Relaxed structures from a DFT study of a Ga vacancy near the interface of pseudomorphic Al0.5Ga0.5N on GaN(0001)

They can include metastable forms and reference structures, such as a clean host or a free molecule. Learned potentials proposed many of the starting structures, and made any amorphous part.

A periodic cell (Al40Ga119N160, charge +3), relaxed in r2SCAN:
319
Lattice="12.7344 0 0 0 11.0283 0 0 0 25.6158" pbc="T T T"
N 0.001 1.84 0.729
N 3.181 1.838 0.681
N 6.369 1.839 0.726
N 9.549 1.838 0.683
N 1.589 4.595 0.681
N 4.777 4.597 0.723
N 7.957 4.595 0.68
N 11.144 4.598 0.728
N 3.184 7.355 0.726
N 6.365 7.352 0.68
N 9.553 7.355 0.727
N 12.731 7.354 0.682
N 1.593 10.112 0.729
N 4.773 10.108 0.682
N 7.96 10.111 0.728
N 11.14 10.11 0.684
Ga 1.598 0.925 1.341
Ga 4.771 0.916 1.326
Ga 7.965 0.923 1.341
Ga 11.137 0.918 1.332
Ga 0.006 3.682 1.341
Ga 3.179 3.675 1.324
Ga 6.373 3.68 1.337
Ga 9.546 3.674 1.329
Ga 1.586 6.432 1.326
Ga 4.781 6.437 1.336
Ga 7.954 6.431 1.324
Ga 11.148 6.438 1.343
Ga 3.19 9.194 1.341
Ga 6.362 9.187 1.327
Ga 9.556 9.195 1.343
Ga 12.729 9.19 1.331
N 1.595 0.92 3.303
N 4.775 0.915 3.291
N 7.963 0.919 3.302
N 11.142 0.919 3.297
N 0.003 3.676 3.303
N 3.184 3.675 3.291
N 6.371 3.676 3.297
N 9.551 3.674 3.295
N 1.589 6.433 3.29
N 4.779 6.433 3.297
N 7.96 6.432 3.288
N 11.146 6.434 3.302
N 0 9.191 3.296
N 3.187 9.191 3.302
N 6.367 9.188 3.294
N 9.554 9.192 3.303
Ga 3.187 1.838 3.925
Ga 6.364 1.836 3.922
Ga 9.55 1.838 3.934
Ga 12.733 1.837 3.93
Ga 1.593 4.598 3.924
Ga 4.776 4.594 3.917
Ga 7.96 4.597 3.924
Ga 11.14 4.596 3.929
Ga 3.18 7.35 3.92
Ga -0.001 7.354 3.931
Ga 6.37 7.351 3.923
Ga 9.549 7.352 3.928
Ga 1.591 10.108 3.929
Ga 4.777 10.108 3.931
Ga 7.957 10.108 3.929
Ga 11.142 10.11 3.933
N 0.007 1.838 5.89
N 3.194 1.835 5.883
N 6.368 1.832 5.878
N 9.554 1.838 5.892
N 1.597 4.6 5.881
N 4.783 4.592 5.883
N 7.967 4.598 5.879
N 11.148 4.595 5.889
N 3.183 7.348 5.877
N 6.377 7.348 5.879
N 0.004 7.354 5.888
N 9.556 7.353 5.886
N 1.598 10.108 5.889
N 4.78 10.103 5.89
N 7.961 10.107 5.889
N 11.148 10.111 5.89
Ga 1.601 0.921 6.525
Ga 4.782 0.913 6.523
Ga 7.96 0.919 6.526
Ga 11.149 0.92 6.526
Ga 0.01 3.677 6.524
Ga 3.196 3.68 6.53
Ga 6.373 3.674 6.531
Ga 9.554 3.676 6.524
Ga 1.595 6.435 6.524
Ga 4.78 6.426 6.528
Ga 7.968 6.431 6.523
Ga 11.148 6.434 6.526
Ga 0.005 9.193 6.526
Ga 3.189 9.182 6.525
Ga 6.372 9.181 6.525
Ga 9.557 9.191 6.526
N 3.027 3.589 8.424
N 6.532 3.582 8.425
N 4.774 6.604 8.42
N 1.589 0.908 8.481
N 4.776 0.906 8.48
N 7.964 0.909 8.481
N 11.145 0.922 8.479
N 9.568 3.677 8.478
N 12.727 3.676 8.48
N 1.584 6.437 8.479
N 7.97 6.436 8.479
N 11.145 6.439 8.481
N -0.001 9.194 8.479
N 3.178 9.19 8.481
N 6.375 9.192 8.479
N 9.557 9.193 8.481
Ga -0.001 1.839 9.128
Ga 3.2 1.834 9.136
Ga 6.35 1.833 9.137
Ga 9.55 1.84 9.124
Ga 1.599 4.615 9.138
Ga 7.954 4.609 9.135
Ga 11.141 4.612 9.136
Ga 3.173 7.332 9.136
Ga 6.377 7.331 9.133
Ga 9.554 7.356 9.128
Ga 12.731 7.359 9.126
Ga 1.584 10.1 9.135
Ga 4.776 10.096 9.123
Ga 7.964 10.098 9.134
Ga 11.143 10.112 9.126
N 3.183 1.828 11.077
N 6.367 1.824 11.082
N 9.553 1.838 11.071
N 12.732 1.836 11.076
N 1.586 4.598 11.078
N 7.97 4.597 11.078
N 11.141 4.597 11.079
N 9.55 7.35 11.078
N 0.001 7.353 11.073
N 3.175 7.353 11.081
N 6.375 7.354 11.076
N 1.586 10.104 11.08
N 4.777 10.105 11.072
N 7.961 10.103 11.079
N 11.145 10.11 11.072
N 4.774 4.588 11.287
Ga 1.587 0.914 11.717
Ga 4.774 0.911 11.728
Ga 7.967 0.914 11.716
Ga 11.141 0.916 11.725
Ga 3.168 3.664 11.71
Ga 6.383 3.665 11.692
Ga 9.556 3.671 11.727
Ga 12.73 3.674 11.718
Ga 1.585 6.434 11.731
Ga 4.776 6.444 11.694
Ga 7.962 6.432 11.729
Ga 11.145 6.435 11.719
Ga 3.183 9.193 11.717
Ga 6.368 9.191 11.727
Ga 9.556 9.188 11.718
Ga 12.729 9.188 11.729
N 1.618 0.933 13.661
N 4.743 0.897 13.685
N 7.991 0.934 13.661
N 11.11 0.9 13.683
N 0.026 3.692 13.662
N 3.142 3.651 13.695
N 6.402 3.688 13.67
N 9.521 3.656 13.684
N 1.556 6.415 13.687
N 7.93 6.415 13.685
N 4.803 6.457 13.67
N 11.172 6.45 13.664
N 3.211 9.209 13.662
N 6.337 9.173 13.684
N 9.582 9.207 13.662
N 12.7 9.171 13.686
Al 3.178 1.827 14.271
Ga 6.368 1.827 14.282
Al 9.551 1.837 14.273
Ga 12.731 1.837 14.286
Al 1.581 4.596 14.272
Ga 4.772 4.592 14.272
Al 7.967 4.597 14.269
Ga 11.142 4.596 14.287
Ga 3.175 7.356 14.284
Al 6.374 7.356 14.27
Ga 9.554 7.354 14.287
Al 12.729 7.353 14.275
Ga 1.587 10.108 14.286
Al 4.774 10.105 14.273
Ga 7.962 10.108 14.286
Al 11.141 10.109 14.274
N 3.147 1.818 16.165
N 9.516 1.818 16.164
N 0.026 1.854 16.239
N 6.394 1.854 16.237
N 1.556 4.575 16.166
N 4.801 4.611 16.232
N 7.923 4.575 16.163
N 11.169 4.612 16.24
N 6.331 7.332 16.163
N 12.698 7.332 16.167
N 3.21 7.368 16.239
N 9.577 7.369 16.24
N 1.618 10.126 16.24
N 4.74 10.089 16.165
N 7.986 10.125 16.239
N 11.107 10.09 16.165
Al 1.59 0.92 16.807
Ga 4.764 0.913 16.81
Al 7.963 0.92 16.805
Ga 11.132 0.913 16.812
Al -0.001 3.676 16.807
Ga 3.172 3.671 16.81
Al 6.368 3.678 16.802
Ga 9.542 3.669 16.811
Ga 1.578 6.428 16.811
Al 4.777 6.434 16.802
Ga 7.949 6.428 16.81
Al 11.143 6.435 16.808
Al 3.184 9.194 16.806
Ga 6.357 9.187 16.811
Al 9.553 9.192 16.807
Ga 12.722 9.185 16.812
N 1.622 0.939 18.7
N 7.988 0.94 18.699
N 0.031 3.696 18.7
N 6.397 3.696 18.697
N 4.805 6.452 18.697
N 11.173 6.454 18.701
N 3.214 9.21 18.7
N 9.581 9.211 18.701
N 4.74 0.901 18.768
N 11.107 0.901 18.77
N 3.148 3.658 18.768
N 9.514 3.658 18.769
N 1.557 6.415 18.769
N 7.923 6.415 18.768
N 6.331 9.171 18.768
N 12.698 9.172 18.77
Ga 0.003 1.842 19.337
Al 3.174 1.836 19.335
Ga 6.37 1.843 19.336
Al 9.542 1.836 19.335
Al 1.583 4.592 19.335
Ga 4.779 4.599 19.336
Al 7.95 4.592 19.334
Ga 11.146 4.6 19.337
Al 6.358 7.35 19.334
Ga 3.187 7.356 19.336
Ga 9.554 7.357 19.336
Al 12.725 7.351 19.336
Ga 1.594 10.113 19.337
Al 4.767 10.106 19.334
Ga 7.962 10.113 19.336
Al 11.134 10.107 19.337
N 3.144 1.819 21.231
N 9.511 1.819 21.231
N 1.552 4.576 21.231
N 7.919 4.576 21.23
N 6.327 7.333 21.229
N 12.695 7.333 21.232
N 4.736 10.091 21.23
N 11.103 10.09 21.232
N 0.026 1.858 21.301
N 6.393 1.857 21.299
N 4.802 4.614 21.299
N 11.169 4.614 21.301
N 3.21 7.371 21.3
N 9.577 7.372 21.3
N 1.618 10.129 21.301
N 7.985 10.129 21.3
Al 1.591 0.923 21.863
Ga 4.763 0.916 21.86
Al 7.958 0.923 21.862
Ga 11.13 0.916 21.861
Al -0.001 3.68 21.863
Ga 3.171 3.673 21.86
Al 6.366 3.68 21.862
Ga 9.538 3.673 21.86
Ga 1.579 6.43 21.861
Al 4.774 6.437 21.862
Ga 7.946 6.43 21.86
Al 11.141 6.437 21.863
Al 3.182 9.194 21.862
Ga 6.354 9.187 21.86
Al 9.55 9.194 21.863
Ga 12.721 9.187 21.861
N 1.622 0.941 23.765
N 4.737 0.901 23.826
N 7.99 0.941 23.764
N 11.104 0.902 23.828
N 0.03 3.698 23.764
N 3.145 3.658 23.826
N 6.398 3.698 23.763
N 9.513 3.658 23.826
N 1.553 6.416 23.827
N 7.92 6.415 23.826
N 4.806 6.456 23.762
N 11.173 6.455 23.764
N 3.214 9.213 23.764
N 6.329 9.173 23.825
N 9.581 9.213 23.764
N 12.696 9.173 23.828
Ga -0.001 1.843 24.382
Al 3.176 1.839 24.39
Ga 6.367 1.842 24.38
Al 9.543 1.839 24.391
Al 1.585 4.596 24.39
Ga 4.775 4.599 24.378
Al 7.952 4.596 24.389
Ga 11.141 4.599 24.381
Ga 3.183 7.356 24.38
Al 6.36 7.353 24.388
Ga 9.55 7.356 24.381
Al 12.727 7.353 24.391
Ga 1.591 10.114 24.382
Al 4.768 10.109 24.389
Ga 7.958 10.113 24.381
Al 11.135 10.11 24.392

A periodic cell (Al40Ga119N160, charge +4, net moment 1 μB), relaxed in r2SCAN:
319
Lattice="12.7344 0 0 0 11.0283 0 0 0 25.6158" pbc="T T T"
N -0.001 1.826 0.731
N 3.182 1.825 0.702
N 6.372 1.824 0.732
N 9.548 1.825 0.684
N 1.591 4.583 0.704
N 7.959 4.586 0.688
N 11.142 4.586 0.73
N 3.185 7.342 0.736
N 6.365 7.338 0.688
N 9.55 7.341 0.734
N 12.73 7.34 0.689
N 1.594 10.094 0.735
N 4.774 10.089 0.692
N 7.958 10.094 0.734
N 11.139 10.096 0.686
N 4.776 4.583 0.751
Ga 1.587 0.903 1.323
Ga 4.778 0.895 1.309
Ga 7.969 0.904 1.331
Ga 11.133 0.902 1.319
Ga 3.178 3.66 1.321
Ga 6.383 3.662 1.323
Ga 9.546 3.659 1.317
Ga 12.729 3.664 1.324
Ga 1.584 6.429 1.317
Ga 4.782 6.433 1.328
Ga 7.953 6.421 1.326
Ga 11.143 6.425 1.334
Ga 3.188 9.179 1.339
Ga 6.365 9.17 1.329
Ga 9.555 9.18 1.336
Ga 12.724 9.176 1.32
N 1.581 0.892 3.301
N 4.781 0.885 3.291
N 7.964 0.894 3.301
N 11.137 0.902 3.293
N 6.382 3.652 3.3
N 9.549 3.655 3.293
N 12.723 3.658 3.301
N 1.587 6.432 3.305
N 4.775 6.425 3.31
N 7.947 6.419 3.307
N 11.137 6.418 3.305
N 3.184 9.167 3.318
N 6.365 9.159 3.311
N 9.55 9.173 3.305
N 12.725 9.175 3.296
N 3.18 3.655 3.355
Ga 4.814 4.592 3.847
Ga 3.184 1.771 3.851
Ga 6.376 1.807 3.892
Ga 9.549 1.819 3.91
Ga 12.722 1.816 3.901
Ga 1.552 4.601 3.858
Ga 7.973 4.582 3.904
Ga 11.129 4.582 3.905
Ga 3.186 7.333 3.922
Ga 6.364 7.33 3.938
Ga 9.544 7.338 3.912
Ga 12.718 7.345 3.91
Ga 1.582 10.079 3.906
Ga 4.781 10.077 3.914
Ga 7.959 10.085 3.913
Ga 11.134 10.096 3.911
N 3.183 1.786 5.889
N 6.369 1.801 5.867
N 9.545 1.818 5.885
N 12.731 1.821 5.883
N 1.575 4.591 5.898
N 4.793 4.56 5.893
N 7.963 4.58 5.877
N 11.14 4.58 5.884
N 3.195 7.313 5.931
N 6.327 7.298 5.947
N 9.537 7.333 5.889
N 12.724 7.339 5.887
N 1.591 10.083 5.888
N 4.775 10.079 5.893
N 7.946 10.074 5.891
N 11.134 10.096 5.884
Ga 3.177 3.644 6.061
Ga 1.569 0.888 6.478
Ga 4.797 0.883 6.475
Ga 7.964 0.885 6.495
Ga 11.132 0.901 6.5
Ga 6.39 3.633 6.454
Ga 9.549 3.654 6.49
Ga 12.713 3.65 6.482
Ga 1.574 6.439 6.489
Ga 4.752 6.357 6.541
Ga 7.957 6.41 6.51
Ga 11.128 6.419 6.496
Ga 3.183 9.173 6.496
Ga 6.364 9.154 6.51
Ga 9.547 9.171 6.504
Ga 12.718 9.18 6.49
N 6.573 3.541 8.386
N 1.582 0.921 8.457
N 4.797 0.89 8.455
N 7.962 0.883 8.47
N 11.147 0.922 8.468
N 0.005 3.664 8.46
N 9.556 3.658 8.463
N 7.95 6.421 8.483
N 11.132 6.425 8.471
N 1.572 6.466 8.465
N 6.356 9.13 8.482
N 3.187 9.185 8.475
N 9.55 9.18 8.473
N 12.718 9.203 8.46
N 4.73 6.236 8.695
Ga 6.384 1.786 9.115
Ga 9.55 1.822 9.102
Ga 12.714 1.831 9.125
Ga 7.996 4.609 9.11
Ga 11.099 4.6 9.109
Ga 9.548 7.356 9.117
Ga 12.67 7.4 9.113
Ga 4.805 10.05 9.124
Ga 1.557 10.077 9.114
Ga 7.964 10.078 9.11
Ga 11.124 10.12 9.109
Ga 3.198 1.49 9.195
Ga 1.304 4.779 9.207
Ga 6.418 7.331 9.184
Ga 3.088 7.413 9.173
N 4.36 5.061 9.341
N 4.518 4.94 10.605
N 3.201 1.864 11.034
N 6.364 1.84 11.059
N 9.555 1.857 11.057
N 12.729 1.856 11.066
N 1.568 4.63 11.059
N 7.976 4.628 11.055
N 11.149 4.614 11.058
N 0 7.375 11.058
N 3.148 7.419 11.086
N 6.41 7.404 11.101
N 9.554 7.359 11.069
N 1.584 10.144 11.059
N 4.782 10.137 11.066
N 7.966 10.118 11.063
N 11.144 10.124 11.059
Ga 3.138 3.689 11.64
Ga 1.556 0.935 11.733
Ga 8.006 0.898 11.719
Ga 11.137 0.921 11.727
Ga 9.596 3.679 11.732
Ga 12.704 3.674 11.739
Ga 11.144 6.454 11.722
Ga 4.789 6.609 11.712
Ga 9.563 9.197 11.718
Ga 12.722 9.213 11.732
Ga 3.173 9.26 11.737
Ga 4.796 0.924 11.755
Ga 6.628 3.553 11.782
Ga 1.571 6.49 11.761
Ga 7.983 6.463 11.759
Ga 6.388 9.24 11.752
N 1.633 0.962 13.649
N 3.18 3.69 13.58
N 6.405 3.713 13.636
N 4.813 6.465 13.617
N 4.749 0.919 13.678
N 11.117 0.918 13.675
N 7.994 0.955 13.651
N 0.04 3.71 13.655
N 9.526 3.675 13.674
N 1.564 6.435 13.682
N 7.938 6.431 13.691
N 11.182 6.467 13.655
N 3.219 9.232 13.66
N 6.339 9.194 13.688
N 9.587 9.224 13.654
N 12.711 9.191 13.677
Ga 6.376 1.832 14.314
Ga 0.001 1.852 14.303
Al 3.191 1.86 14.265
Al 9.56 1.851 14.285
Al 1.599 4.615 14.265
Ga 4.778 4.622 14.276
Al 7.986 4.625 14.297
Ga 11.152 4.618 14.305
Ga 3.186 7.376 14.299
Al 6.381 7.372 14.283
Ga 9.567 7.375 14.306
Al 12.732 7.373 14.29
Ga 1.594 10.128 14.305
Al 4.779 10.122 14.295
Ga 7.973 10.122 14.307
Al 11.147 10.125 14.283
N 3.156 1.842 16.141
N 1.574 4.583 16.142
N 9.522 1.83 16.162
N 0.035 1.866 16.235
N 6.401 1.869 16.236
N 4.811 4.624 16.207
N 7.93 4.584 16.163
N 11.179 4.623 16.238
N 6.335 7.343 16.157
N 12.707 7.344 16.165
N 3.222 7.38 16.23
N 9.586 7.38 16.241
N 1.627 10.141 16.238
N 4.746 10.106 16.167
N 7.993 10.138 16.241
N 11.115 10.101 16.162
Al 1.603 0.937 16.817
Ga 4.766 0.928 16.829
Al 7.973 0.932 16.825
Ga 11.139 0.923 16.829
Al 0.015 3.689 16.816
Ga 3.182 3.684 16.826
Al 6.377 3.692 16.821
Ga 9.55 3.678 16.831
Ga 1.589 6.437 16.823
Al 4.786 6.447 16.818
Ga 7.955 6.441 16.829
Al 11.153 6.447 16.825
Al 3.193 9.206 16.823
Ga 6.363 9.197 16.829
Al 9.563 9.204 16.824
Ga 12.73 9.198 16.83
N 1.634 0.947 18.699
N 7.996 0.946 18.704
N 0.043 3.703 18.698
N 6.403 3.703 18.699
N 4.814 6.455 18.698
N 11.182 6.459 18.705
N 3.222 9.214 18.703
N 9.589 9.216 18.704
N 4.746 0.908 18.77
N 11.116 0.907 18.772
N 3.158 3.664 18.766
N 9.523 3.663 18.773
N 1.565 6.418 18.766
N 7.93 6.42 18.771
N 6.338 9.176 18.772
N 12.708 9.178 18.773
Al 0 7.354 19.349
Al 4.773 10.111 19.35
Ga 0.014 1.849 19.351
Al 3.182 1.841 19.353
Ga 6.378 1.849 19.354
Al 9.55 1.84 19.351
Al 1.592 4.597 19.351
Ga 4.787 4.605 19.357
Al 7.957 4.597 19.35
Ga 11.157 4.604 19.352
Ga 3.195 7.36 19.352
Al 6.365 7.353 19.35
Ga 9.563 7.362 19.353
Ga 1.604 10.12 19.352
Ga 7.971 10.118 19.353
Al 11.142 10.111 19.351
N 3.151 1.819 21.239
N 9.518 1.817 21.237
N 1.561 4.574 21.238
N 7.925 4.574 21.236
N 6.333 7.33 21.237
N 12.704 7.331 21.236
N 4.742 10.089 21.236
N 11.11 10.088 21.237
N 0.035 1.856 21.306
N 6.399 1.856 21.308
N 4.808 4.612 21.309
N 11.178 4.612 21.306
N 3.217 7.369 21.307
N 9.584 7.369 21.306
N 1.626 10.128 21.306
N 7.992 10.126 21.306
Al 1.599 0.921 21.877
Ga 4.768 0.912 21.876
Al 7.966 0.919 21.874
Ga 11.136 0.913 21.872
Al 0.008 3.678 21.876
Ga 3.177 3.67 21.879
Al 6.374 3.678 21.878
Ga 9.544 3.67 21.872
Ga 1.585 6.427 21.876
Al 4.782 6.434 21.878
Ga 7.952 6.427 21.873
Al 11.15 6.435 21.874
Al 3.191 9.192 21.874
Ga 6.36 9.184 21.873
Al 9.557 9.191 21.874
Ga 12.728 9.184 21.873
N 1.63 0.933 23.775
N 4.741 0.892 23.84
N 7.996 0.932 23.77
N 11.11 0.893 23.832
N 3.151 3.65 23.843
N 0.039 3.692 23.774
N 6.403 3.691 23.776
N 9.518 3.65 23.832
N 1.559 6.406 23.839
N 4.812 6.446 23.776
N 7.926 6.408 23.833
N 11.179 6.449 23.77
N 3.221 9.204 23.771
N 6.334 9.163 23.833
N 9.587 9.204 23.77
N 12.702 9.164 23.834
Ga 0.004 1.833 24.383
Al 3.182 1.829 24.401
Ga 6.375 1.832 24.384
Al 9.549 1.829 24.394
Al 1.59 4.587 24.402
Ga 4.781 4.591 24.392
Al 7.96 4.589 24.396
Ga 11.146 4.593 24.384
Ga 3.189 7.349 24.387
Al 6.367 7.344 24.396
Ga 9.556 7.349 24.387
Al 12.731 7.344 24.396
Ga 1.597 10.102 24.386
Al 4.775 10.097 24.398
Ga 7.964 10.103 24.387
Al 11.14 10.101 24.395

A periodic cell (Al40Ga119N160, charge +4, net moment 1 μB), relaxed in r2SCAN:
319
Lattice="12.7344 0 0 0 11.0283 0 0 0 25.6158" pbc="T T T"
N 0.012 1.841 0.739
N 3.186 1.836 0.691
N 9.559 1.834 0.688
N 1.596 4.598 0.692
N 7.965 4.594 0.707
N 11.158 4.597 0.734
N 0.007 7.352 0.694
N 3.187 7.354 0.738
N 6.37 7.353 0.69
N 9.561 7.353 0.735
N 1.601 10.112 0.741
N 4.777 10.104 0.697
N 7.965 10.103 0.736
N 11.149 10.108 0.689
N 6.374 1.836 0.756
N 4.786 4.595 0.757
Ga 1.603 0.921 1.344
Ga 4.765 0.909 1.318
Ga 7.982 0.911 1.323
Ga 11.151 0.914 1.321
Ga 0.016 3.679 1.34
Ga 3.174 3.669 1.312
Ga 6.383 3.676 1.333
Ga 9.568 3.668 1.31
Ga 1.591 6.431 1.331
Ga 4.783 6.448 1.325
Ga 7.961 6.443 1.314
Ga 11.157 6.437 1.335
Ga 0.002 9.188 1.326
Ga 3.189 9.191 1.344
Ga 6.367 9.186 1.328
Ga 9.567 9.193 1.334
N 1.612 0.923 3.323
N 4.766 0.906 3.309
N 7.986 0.9 3.303
N 11.159 0.917 3.298
N 0.024 3.676 3.318
N 3.181 3.669 3.299
N 9.582 3.666 3.293
N 1.601 6.428 3.319
N 4.78 6.444 3.307
N 7.963 6.448 3.304
N 11.156 6.433 3.308
N 0.011 9.191 3.303
N 3.189 9.183 3.324
N 6.37 9.178 3.315
N 9.567 9.19 3.307
N 6.389 3.668 3.369
Ga 6.381 1.775 3.845
Ga 4.752 4.611 3.831
Ga 8.026 4.618 3.848
Ga 0.013 1.835 3.918
Ga 3.189 1.845 3.932
Ga 9.575 1.827 3.908
Ga 1.603 4.596 3.931
Ga 11.172 4.597 3.911
Ga 6.366 7.347 3.927
Ga 0.008 7.359 3.918
Ga 3.185 7.351 3.928
Ga 9.571 7.357 3.908
Ga 1.597 10.111 3.923
Ga 4.778 10.094 3.923
Ga 7.971 10.087 3.913
Ga 11.158 10.11 3.915
N 0.021 1.838 5.894
N 6.388 1.795 5.886
N 9.567 1.827 5.887
N 3.211 1.879 5.946
N 1.639 4.595 5.934
N 4.802 4.585 5.865
N 8.012 4.6 5.884
N 11.174 4.593 5.891
N 3.207 7.328 5.933
N 6.344 7.315 5.941
N 9.556 7.346 5.887
N 0.007 7.361 5.892
N 1.611 10.12 5.903
N 4.782 10.102 5.902
N 7.956 10.082 5.895
N 11.152 10.11 5.888
Ga 6.412 3.654 6.006
Ga 1.609 0.931 6.521
Ga 4.778 0.905 6.494
Ga 7.995 0.888 6.483
Ga 11.168 0.913 6.507
Ga 0.029 3.669 6.504
Ga 3.24 3.717 6.522
Ga 9.599 3.656 6.481
Ga 1.581 6.444 6.516
Ga 4.765 6.372 6.516
Ga 7.973 6.44 6.488
Ga 11.155 6.435 6.502
Ga 0.01 9.202 6.51
Ga 3.187 9.184 6.508
Ga 6.363 9.17 6.515
Ga 9.569 9.186 6.494
N 4.777 0.915 8.466
N 7.987 0.884 8.46
N 11.166 0.932 8.472
N 1.66 0.989 8.492
N 9.587 3.649 8.455
N 0.058 3.677 8.475
N 7.941 6.425 8.459
N 11.135 6.433 8.474
N 1.55 6.458 8.477
N 6.33 9.102 8.489
N 0.011 9.225 8.475
N 3.182 9.161 8.477
N 9.563 9.192 8.464
N 3.424 3.95 8.659
N 4.652 6.1 8.66
Ga 0.021 1.842 9.128
Ga 9.584 1.814 9.129
Ga 11.216 4.604 9.117
Ga 9.583 7.39 9.12
Ga 12.705 7.397 9.122
Ga 4.75 10.043 9.13
Ga 7.966 10.02 9.119
Ga 1.597 10.142 9.122
Ga 11.155 10.13 9.117
Ga 6.39 1.455 9.219
Ga 3.248 1.877 9.171
Ga 1.555 4.675 9.157
Ga 8.303 4.762 9.209
Ga 6.354 7.267 9.168
Ga 3.081 7.361 9.161
N 4.425 4.802 9.264
N 4.638 4.679 10.697
N 6.348 1.842 11.048
N 7.946 4.61 11.037
N 9.543 1.843 11.062
N 3.182 1.861 11.079
N 12.721 1.851 11.072
N 1.55 4.629 11.074
N 11.116 4.603 11.06
N 3.133 7.382 11.079
N 6.348 7.356 11.075
N 9.524 7.357 11.061
N 12.708 7.373 11.064
N 1.576 10.131 11.067
N 4.763 10.126 11.064
N 7.936 10.114 11.06
N 11.128 10.121 11.061
Ga 6.355 3.687 11.606
Ga 1.566 0.929 11.726
Ga 7.986 0.912 11.738
Ga 11.14 0.918 11.734
Ga 3.103 3.685 11.692
Ga 9.562 3.657 11.748
Ga 12.702 3.679 11.731
Ga 11.127 6.447 11.722
Ga 4.729 6.501 11.68
Ga 3.155 9.225 11.733
Ga 6.35 9.208 11.738
Ga 9.547 9.202 11.722
Ga 12.715 9.208 11.731
Ga 4.736 0.915 11.758
Ga 1.543 6.462 11.754
Ga 7.944 6.471 11.754
N 6.354 3.723 13.54
N 3.147 3.683 13.627
N 4.785 6.446 13.601
N 4.731 0.912 13.678
N 11.096 0.913 13.678
N 1.611 0.953 13.654
N 7.972 0.95 13.652
N 0.013 3.706 13.657
N 9.497 3.667 13.673
N 1.539 6.431 13.685
N 7.911 6.425 13.673
N 11.155 6.462 13.653
N 3.202 9.222 13.658
N 6.319 9.179 13.674
N 9.565 9.22 13.653
N 12.689 9.187 13.678
Al 9.54 1.845 14.287
Ga 12.72 1.849 14.301
Al 3.167 1.853 14.273
Ga 6.351 1.86 14.274
Al 1.571 4.612 14.275
Ga 4.755 4.61 14.278
Al 7.933 4.605 14.255
Ga 11.128 4.612 14.303
Ga 3.164 7.365 14.29
Al 6.346 7.359 14.269
Ga 9.542 7.367 14.302
Al 12.712 7.37 14.287
Ga 1.576 10.124 14.302
Al 4.761 10.115 14.289
Ga 7.945 10.115 14.302
Al 11.129 10.121 14.283
N 3.139 1.835 16.149
N 7.901 4.578 16.134
N 6.314 7.338 16.146
N 9.505 1.827 16.16
N 0.017 1.863 16.238
N 6.384 1.875 16.211
N 1.55 4.582 16.152
N 4.794 4.62 16.212
N 11.156 4.621 16.237
N 12.687 7.342 16.165
N 3.205 7.376 16.226
N 9.563 7.376 16.237
N 1.611 10.136 16.238
N 4.731 10.102 16.163
N 7.973 10.136 16.236
N 11.095 10.098 16.163
Al 1.587 0.933 16.817
Ga 4.755 0.928 16.817
Al 7.95 0.933 16.813
Ga 11.122 0.921 16.827
Ga 3.163 3.681 16.823
Al 6.358 3.689 16.815
Ga 9.524 3.68 16.819
Al 12.727 3.687 16.817
Ga 1.571 6.436 16.821
Al 4.767 6.443 16.815
Ga 7.932 6.432 16.815
Al 11.134 6.445 16.822
Al 3.177 9.202 16.818
Ga 6.345 9.191 16.824
Al 9.543 9.202 16.821
Ga 12.713 9.195 16.827
N 1.622 0.948 18.701
N 7.981 0.948 18.697
N 0.027 3.705 18.7
N 6.392 3.704 18.696
N 4.802 6.457 18.697
N 11.168 6.46 18.703
N 3.211 9.215 18.7
N 9.576 9.217 18.703
N 4.737 0.909 18.764
N 11.102 0.908 18.772
N 3.146 3.666 18.767
N 9.507 3.665 18.766
N 1.553 6.421 18.767
N 7.916 6.418 18.763
N 6.327 9.175 18.769
N 12.695 9.179 18.772
Ga 0.001 1.85 19.349
Al 3.173 1.842 19.348
Al 9.536 1.842 19.346
Al 1.58 4.599 19.347
Al 7.945 4.598 19.348
Ga 11.141 4.606 19.348
Ga 3.184 7.363 19.35
Al 6.354 7.353 19.347
Ga 9.549 7.362 19.348
Al 12.722 7.356 19.347
Ga 1.593 10.121 19.349
Al 4.763 10.113 19.345
Ga 7.958 10.121 19.349
Al 11.13 10.113 19.349
Ga 6.367 1.85 19.351
Ga 4.776 4.606 19.353
N 3.147 1.823 21.238
N 9.511 1.823 21.237
N 1.555 4.579 21.236
N 7.919 4.578 21.238
N 6.328 7.335 21.237
N 12.697 7.336 21.236
N 4.737 10.095 21.235
N 11.104 10.093 21.237
N 0.029 1.86 21.305
N 6.395 1.861 21.309
N 4.804 4.617 21.309
N 11.17 4.616 21.306
N 3.213 7.374 21.307
N 9.577 7.373 21.306
N 1.621 10.132 21.306
N 7.986 10.132 21.306
Al 1.594 0.925 21.873
Ga 4.764 0.918 21.874
Al 7.96 0.926 21.875
Ga 11.132 0.918 21.87
Al 0.003 3.682 21.872
Ga 3.172 3.675 21.874
Al 6.369 3.683 21.879
Ga 9.539 3.676 21.873
Ga 1.58 6.433 21.871
Al 4.777 6.439 21.877
Ga 7.947 6.431 21.873
Al 11.145 6.44 21.872
Al 3.185 9.197 21.873
Ga 6.354 9.19 21.87
Al 9.552 9.197 21.872
Ga 12.724 9.189 21.872
N 1.629 0.942 23.772
N 4.744 0.9 23.841
N 7.995 0.941 23.776
N 11.112 0.902 23.834
N 0.039 3.699 23.771
N 3.153 3.659 23.841
N 6.405 3.698 23.782
N 9.518 3.659 23.839
N 1.559 6.416 23.835
N 7.926 6.414 23.84
N 4.811 6.454 23.778
N 11.181 6.457 23.771
N 3.22 9.213 23.773
N 6.333 9.172 23.834
N 9.588 9.213 23.771
N 12.704 9.173 23.836
Ga 0.008 1.843 24.387
Al 3.182 1.837 24.396
Ga 6.373 1.84 24.392
Al 9.554 1.837 24.393
Al 1.59 4.598 24.396
Ga 4.782 4.599 24.392
Al 7.96 4.596 24.401
Ga 11.153 4.601 24.384
Al 0.001 7.354 24.398
Ga 3.186 7.358 24.387
Al 6.367 7.354 24.395
Ga 9.56 7.357 24.384
Ga 1.598 10.115 24.389
Al 4.774 10.107 24.399
Ga 7.965 10.11 24.384
Al 11.144 10.11 24.395
